Calculations on an ordered alloy with Sb on 1 of 16 Si sites in Si [Fd-3m] (neutral Si15Sb cell of symmetry F-43m, in tension along [111], other stresses relaxed) with DFT (r2SCAN) yield a minimum Si–Si distance at maximum stress among atoms that are neighbors in the unstrained crystal of 2.35 Å, a d_max(Si–Si) at peak stress over the neighbour pairs of the undeformed lattice of 2.81 Å, a smallest silicon–antimony separation at maximum stress between atoms that were neighbours at zero strain of 2.59 Å and a length of the longest original Si–Sb bond at the stress maximum of 2.92 Å.
With DFT (r2SCAN), we obtain for the (212) twin boundary of C11b-structured WSi2 a closest Si-Si approach of 2.35 Å, a d_min(Si-W) of 2.45 Å and a closest W-W approach of 2.75 Å.
Calculations on CoSi2 [Fm-3m] (CaF2-type, tensile loading along [100] at a fixed hydrostatic tensile stress of 2 GPa, remaining stresses relaxed, σ and ε referenced to the hydrostatic state) with DFT (r2SCAN) (remark: run without spin, though a magnetic state lies lower at the highest stress; past the first instability in r2SCAN) yield a minimum Si–Si distance at maximum stress among atoms that are neighbors in the unstrained crystal of 2.41 Å, a d_max(Si–Si) at peak stress over the neighbour pairs of the undeformed lattice of 4.13 Å, a smallest cobalt–silicon separation at maximum stress between atoms that were neighbours at zero strain of 2.68 Å and a length of the longest original Co–Si bond at the stress maximum of 2.68 Å.
With DFT (r2SCAN), we obtain for substitutional Si (Ni site) at the (011) twin boundary of NiSi in the MnP structure (with 1.51 solute atoms per square nanometre) a closest Si-Si approach of 2.43 Å, a d_min(Si-Ni) of 2.48 Å, a Q_Bader of solute Si of 0.11 e and an increase in normal expansion over the pure, solute-free grain boundary of 0.14 Å.
With DFT (r2SCAN), we obtain for Si substituting for Mo at the (112)[1-10] symmetric tilt grain boundary in C11b MoSi2 (4.89 solute atoms per nm²) a closest Si-Si approach of 2.41 Å, a d_min(Si-Mo) of 2.52 Å, a Q_Bader of solute Si of -0.05 e and an increase in normal expansion over the pure, solute-free grain boundary of 0.46 Å.